| Formula | Symmetry | experiment | Functional | Result |
|---|---|---|---|---|
| beryllium hydride BeH₂ | I4̄2d, no. 122 | BeH2 (amorphous): density = 0.65 g/cm³ (298 K) | DFT (r2SCAN) | density 0.76 g/cm³; energy above competing phases -85 meV/atom; cohesive energy 2.91 eV/atom |
| F1 N1 Zn2 | P2₁2₁2₁, no. 19 | - | r²SCAN+rVV10 | energy of formation -1.03 eV/atom |